{"compound": "h-boron nitride", "system": "N_B defect, at the measured lattice, charge +1, spin 1/2, about D3h symmetry, nucleus: B with 3 N at 1.42 to 1.48 Å, 2.5 Å from the atom with the most spin, mean of 6 alike", "method": "r2SCAN on HSE06 geometries", "remark": "in a test radical the isotropic part was over 25% off the all-electron value", "¹¹B Fermi contact term A_iso [MHz]": -3.78, "axial part b of the boron-11 hyperfine tensor (where A∥ = a + 2b) [MHz]": 0.71}